Simulation summary

HSE06 predicts that Rb2K2OsO4 in C2/m has a theoretical E_g of 2.11 eV.